Computed values

Compound & Space group & Case & Functional & Result \\
\hline
trigonal ZrTi₄Se₁₀ & #164 & at p = 4 GPa & r2SCAN+D3(BJ) & volume 20.6 Å³/atom \\
NbPdSi & Pnma & -1.2% biaxial strain in the (010) plane & HSEsol+SOC & calculated band gap 0.00 eV \\
rhombohedral Ag₃AsS₃Te & #160 & - & HSE12s & calculated smallest direct gap 1.821 eV \\
hexagonal U₂Co₃Si & #194 & - & DFT-PBEsol & net moment 0.04 μB/atom \\